compound; symmetry; case; theory; remark; result; experimental value
monoclinic ordered Hf0.5Zr0.5S2; P2/m; -; r2SCAN+rVV10; -; volume 22.5 Å³/atom; -
orthorhombic SnPb3S4; Cmmm; point defect v_S[0] (next to 5 Pb and 1 Sn), pure-element reservoirs, 32-atom supercell; PET-OMat-S (machine-learned potential); -; formation energy 2.07 eV; -
CoCuAl2; Cmmm; (010) surface, 5.6 Å film; DFT (LDA); -; theoretical band gap 0.00 eV; -
hexagonal close-packed osmium (11-20); -; thickness t = 12.4 Å; DFT-PBE; -; surface energy 4.15 J/m2; -
cubic strontium disilicide (001); P4132; thickness t = 6.5 Å; SevenNet-0 (machine-learned potential); -; surface energy 0.50 J/m2; -
trigonal BaCd2P2 (10-11); P-3m1; thickness t = 10.3 Å; DFT-PBE; -; electron affinity 2.73 eV; -
brookite (titania); -; (010) slab, thickness t = 4.6 Å; DFT-HSE06; -; ionization energy 9.27 eV; TiO2 (phase not stated): ionisation energy 7.3 eV
trigonal Cd3S2Te; P3m1; point defect O_i[0], -3% biaxial strain in the (0001) plane of the ordered structure, 24-atom supercell, referenced to the pure elements; revTPSS; doubtful: it includes the strain energy of another functional's geometry; formation energy 1.15 eV; -
trigonal Cd3S2Se (11-20); P3m1; thickness t = 8.5 Å; DFT-PBE; -; "mean distance to the nearest neighbour 2.525 Å; distance between the film's outermost nuclei 7.051 Å; shortest distance between two atoms 2.484 Å"; -
TaOs2Al; Fm-3m; Ga substituting for Al, 1 in 8; DFT-PBE; doubtful: it includes the strain energy of another functional's geometry; substitution energy 1.03 eV; -
CaZn2As2; P-3m1; -; revPBE+D3(BJ); -; formation energy -0.62 eV/atom; -
hexagonal MoSiC2; P63mc; point defect C_i[0], 32-atom supercell; DFT-PBE; -; largest shift of a host atom 0.153 Å; -